Calculated properties

At the r²SCAN level, the vacancy–fluorine complex (VO–FO) in orthorhombic disilicon dinitride oxide (Si2N2O) (Cmc21, no. 36) (charge +1) (remark: such values missed their lab check) shows a N 1s binding-energy shift from the defect-free crystal in the initial-state approximation (average of 2 atoms 2.5 Å from the defect center) of 0.76 eV, a N 1s binding-energy shift from the defect-free crystal in the initial-state approximation (average of 2 atoms 2.9 Å from the defect center) of 0.97 eV, a N 1s binding-energy shift from the defect-free crystal in the initial-state approximation (average of 2 atoms 3.1 Å from the defect center) of 1.00 eV, a N 1s binding-energy shift from the defect-free crystal in the initial-state approximation (average of 2 atoms 4.0 Å from the defect center) of 0.54 eV, a N 1s binding-energy shift from the defect-free crystal in the initial-state approximation (average of 2 atoms 4.2 Å from the defect center) of 0.53 eV and a N 1s binding-energy shift from the defect-free crystal in the initial-state approximation (average of 2 atoms 4.3 Å from the defect center) of 0.96 eV.